First-principles data

Formula; Space group; System; Theory; Remark; Result
t-HfO2 (101) slab in vacuum (P42/nmc, 6 cation layers); -; Miller indices based on a 3.6 × 3.6 × 5.2 Å unit cell, unpassivated, 1 Be_Hf + 1 V_O per 45 Å² cell, Be in the first subsurface cation layer; r2SCAN on r2SCAN+rVV10 geometries; "not checked against measurements; the doped film is only metastable"; "solution energy (taking up wurtzite BeO and giving off monoclinic HfO2) 1.390 eV per Be; doping-induced change in the vacuum level difference (dopant-side surface minus opposite surface) -0.85 eV"
bilayer H-MoTe2 at 0° twist with one layer sliding from the AbA BcB to the AbA CaC configuration; -; +2% equibiaxial strain, bottom-up stacking notation, uppercase anions; rev-vdW-DF2; not checked against measurements; "a (fixed at the monolayer value for the given strain) 3.593 Å; change in the electrostatic potential jump, upper minus lower vacuum 137.1 mV; switchable 2D polarisation (half the magnitude of the change in vertical dipole per unit area) 0.607 pC/m; C11 (2D, monolayer) 75.8 N/m; C12 (2D, monolayer) 17.9 N/m"
dissociative attachment (e + ZrS → Zr + S⁻, gas phase); -; -; ωB97M-V//ωB97X-D3(BJ); "not checked against measurements; a ground state's spin is unsure; spin-contaminated; an atom's spin-orbit lowering may be too small"; 0 K thermochemical limit for the reaction 3.33 eV
α-quartz SiO2; P3_221, no. 154; nearest-neighbor C_Si–K_i pair, charge 0, C1 symmetry, local vibrational mode: the highest of 3, mainly a stretch of O-C; r2SCAN; its lab check passed, but had no case like this; "¹²C→¹³C isotope shift of the harmonic frequency for the defect's C atom -21.1 1/cm; harmonic wavenumber shift Δν for ¹⁸O-for-¹⁶O substitution at one oxygen atom 1.32 Å from the defect's carbon -31.9 1/cm"
gaseous Ti(C13H21)Cl3 (C13H21 has SMILES CCCC[c-]1c(C)c(C)c(C)c1C); -; from the crystal with space group Pbca, 8 formula units per primitive cell; rev-vdW-DF2; -; "dipole moment 5.79 D; mean Ti-Cl bond length 2.237 Å; mean Ti-C bond length 2.372 Å"
Si(100)-(2×1), with one Cl on each dimer atom; -; etch step (*Si)2(*SiCl)Si• + C2F6(g) → (*Si)2(*SiCl)SiF + CF3(CF2)(g) (the dangling bond taking F from C2F6), 1.18 nm² cell; r2SCAN+rVV10; not checked against measurements; "binding energy of the reactant on the surface before reaction (negative if bound) -0.25 eV; ΔE_rxn (separated reactants → separated products) -0.43 eV; reaction energy from the separated reactants to the adsorbed products, before desorption -0.68 eV; desorption energy of the volatile product 0.26 eV"
OH on Al/Ir-terminated IrAl(110); -; -; rev-vdW-DF2; -; "Bader charge on the adsorbate (net) -0.81 e; work-function difference between the surface with and without the adsorbate, one adsorbate per 1.02 nm² -0.51 eV; highest harmonic vibrational frequency of the adsorbate 3591 1/cm"
N_O-F complex near the a-Al2O3/a-InGaZnO4 interface; -; z = 2.5 Å into amorphous InGaZnO4, with z = 0 at interface 1; HSE06; one site in one model; "net spin magnetic moment in charge state +1 1 μB; largest Hirshfeld atomic magnetic moment, on N, in charge state +1 0.58 μB"